{"compound": "Sc4Ni4GaSi3", "space_group": "P2/m", "method": "r2SCAN+rVV10", "remark": "doubtful: it includes the strain energy of another functional's geometry", "ΔE_f [eV/atom]": -0.76}
{"compound": "cubic Laves phase TiCr2", "system": "substitutional Si impurity at the Ti site, 1 in 8", "method": "LDA", "density of states N(E) averaged over approximately E_F ± 0.4 eV [states/eV per atom]": 0.727}